Simulation summary

| formula | space group | theory | remark | formation energy [eV per atom] |
|---|---|---|---|---|
| SrSiS3 | Pm-3m | RPA@r²SCAN | - | -1.10 |
| cubic Ta<sub>3</sub>TiMn<sub>8</sub>Ga<sub>4</sub> | Pm-3m, no. 221 | PBEsol | - | -0.24 |
| tetragonal Cd<sub>2</sub>Be<sub>3</sub>Te<sub>5</sub> | I-4m2, no. 119 | SCAN+rVV10 | doubtful: it includes the strain energy of another functional's geometry | -0.38 |
| CsZnAlP2 | C2/m | PET-MAD-S 1.6 (machine-learned potential) | - | -0.63 |
| Re5Ga | Cmmm | MS-B86bl | - | 0.18 |
| CoNi2In | P4/mmm | RPA@PBEsol | doubtful: it includes the strain energy of another functional's geometry | 0.03 |
| tetragonal V<sub>7</sub>Mn | I4/mmm, no. 139 | MACE-MPA-0 (machine-learned potential) | - | -0.10 |
| monoclinic Zr<sub>2</sub>V<sub>2</sub>C<sub>3</sub> | C2/m, no. 12 | PET-OMAD-S (machine-learned potential) | - | -0.78 |
| cubic PdNbSe | P2<sub>1</sub>3, no. 198 | r²SCAN | - | -0.21 |
| trigonal Sn<sub>2</sub>Sb<sub>2</sub>Te<sub>5</sub> | P-3m1, no. 164 | rev-vdW-DF2 | - | -0.21 |
| monoclinic LiGaSTe | Cc, no. 9 | HSE06 | - | -0.93 |
| cubic KVN<sub>2</sub> | Fd-3m, no. 227 | PBEsol | doubtful: two programs disagree under PBEsol | -0.74 |
| monoclinic C<sub>18</sub>H<sub>10</sub>Cl<sub>2</sub>O<sub>2</sub>Se<sub>2</sub> | P2<sub>1</sub>/c, no. 14 | LDA | doubtful: it includes the strain energy of another functional's geometry | -0.09 |
| orthorhombic Cs<sub>2</sub>AgCl | Cmcm, no. 63 | PBEsol | - | -0.94 |
| rhombohedral TiPtNi<sub>2</sub>Al<sub>4</sub> | R3m, no. 160 | SevenNet-0 (machine-learned potential) | - | -0.69 |
| Ag2InAsS4 | Ama2 | PBEsol | - | -0.19 |